First-principles data

Pd2RhAl3 [P-3m1] by LAK (remark: doubtful: it includes the strain energy of another functional's geometry) => energy of mixing from RhAl and PdAl in the Pm-3m structure 41.29 meV/atom
Pd-Rh-Al compound PdRh₂Al₃ [No. 164] by LDA (remark: doubtful: the cell and its end members may not have kept one structure) => energy of mixing from RhAl and PdAl in the Pm-3m structure 45.36 meV/atom